Simulation summary

Calculations on CsClF2 (space group R-3m) with r²SCAN+D4 yield a calculated lowest direct bandgap of 4.305 eV. Calculations on tetragonal YPd4CuGa2 (space group P4/mmm, no. 123) with r²SCAN yield a volume per atom of 15.7 A^3/atom. With PET-OMAD-S (machine-learned potential), we obtain for trigonal InAl3N2As2 (space group P3m1, no. 156) (-1% (11-20) biaxial strain) a volume per atom of 17.3 A^3/atom. Calculations on trigonal RbLiTeBr6 (space group P312, no. 149) with PBEsol+D3 (remark: doubtful: it relaxed to a cell whose proportions differ from the given one's by over 8%) yield a hole effective mass mh* harmonically averaged over directions of 1.815 mₑ, a shear modulus (VRH average) of 4.03 GPa, a Hill Young's modulus EH of 11.17 GPa, an elastic stiffness constant C11 of 28.85 GPa and an elastic stiffness constant C12 of 19.67 GPa. Calculations on CoCuAl2 (space group Imm2) with PET-OMat-S (machine-learned potential) yield a bulk modulus K of 139 GPa. Calculations on orthorhombic La6Tl3In (space group Pmm2, no. 25) with HSE06 yield a volume per atom of 33.3 A^3/atom. With PBEsol, we obtain for trigonal In4Al2N5Sb (space group P3m1, no. 156) an E_form of -0.14 eV/atom. Calculations on monoclinic Cs2Li2PtO4 (space group C2/m, no. 12) with LDA yield a calculated lowest direct bandgap of 0.810 eV. Calculations on LuWO4 (space group Cmmm) with MACE-MPA-0 (machine-learned potential) yield a bulk modulus K of 182 GPa. With rVV10, we obtain for cubic RhAg (space group Pm-3m, no. 221) (remark: without LO-TO splitting) a highest phonon wavenumber at q = 0 (without LO–TO splitting) of 191 cm⁻¹. With HSE06, we obtain for In3Al2GaSb6 (space group P31m) a calculated band gap of 0.77 eV. With optB88-vdW, we obtain for rhombohedral HgGeSb2 (space group R-3m, no. 166) a N(E) within ~0.2 eV of EF of 0.550 states/eV per atom and an average Fermi velocity of 9.471 10⁵ m/s. With r²SCAN+D3(BJ)-ATM, we obtain for monoclinic Sr2PdPtAs2 (space group Pc, no. 7) an E_form of -1.14 eV/atom. With LDA, we obtain for Mg4SSe3 (space group Pm-3m) (-1% uniaxial strain along [001]) a volume per atom of 18.9 A^3/atom. With PBEsol, we obtain for tetragonal gallium niobate (space group I-4m2, no. 119) an elastic stiffness constant C13 of 143.0 GPa, an elastic stiffness constant C33 of 188.8 GPa, an elastic stiffness constant C44 of 33.84 GPa, a Poisson's ratio from the Hill-averaged bulk and shear moduli of 0.378, a polycrystalline longitudinal elastic wave velocity vl of 6.879 km s⁻¹ and a shear sound speed (polycrystalline) of 3.048 km s⁻¹. With PBEsol, we obtain for Pb3SnS4 (space group C2/m) (-1.5% biaxial strain in the (001) plane) an energy difference ΔE with respect to the unstrained lattice of 3.910 meV atom⁻¹ and an average of the two in-plane principal stresses (tension taken as positive) of -1.670 GPa. Calculations on cubic Cs3SeO4H (space group P-43m, no. 215) with HSE06 yield a mass density of 3.874 g/cm^3, an average nearest-neighbor distance of 2.280 angstrom, a lattice parameter along the a axis of 6.150 angstrom and a mean bond length between the Se site and its 4 nearest neighbours of 1.644 angstrom. Calculations on trigonal CsLiZnF6 (space group P312, no. 149) with r²SCAN (remark: doubtful: two programs disagree under PBEsol) yield a cell length c of 6.388 angstrom. With PBEsol, we obtain for tetragonal Be2SnSiP4 (space group I-4, no. 82) (remark: without LO-TO splitting) a highest phonon wavenumber at q = 0 (without LO–TO splitting) of 621 cm⁻¹. Calculations on orthorhombic Sr2Fe2MnCoSi4 (space group C222, no. 21) with PBEsol yield a mass density of 5.228 g/cm^3, an average nearest-neighbor distance of 2.438 angstrom, a lattice parameter along the a axis of 5.626 angstrom, a b-axis length of 10.29 angstrom, a cell length c of 5.631 angstrom and a mean Co–neighbor distance (4 nearest neighbors) of 2.244 angstrom. With AM05, we obtain for tetragonal Ti3FeAl4 (space group P4/mmm, no. 123) (lattice parameters set to Mn3FeAl4 values) a N(E) within ~0.2 eV of EF of 0.846 states/eV per atom. Calculations on tetragonal ZrNi6Al (space group P4/mmm, no. 123) (-1.5% (110) biaxial strain) with vdW-DF-cx yield a N(E) within ~0.2 eV of EF of 0.709 states/eV per atom. With r²SCAN, we obtain for GeSiC2 (space group P-4m2) a volume per atom of 11.1 A^3/atom. Calculations on triclinic NiNbVO6 (space group P1, no. 1) with HSE06 yield a magnetic moment of 0.22 μB/atom.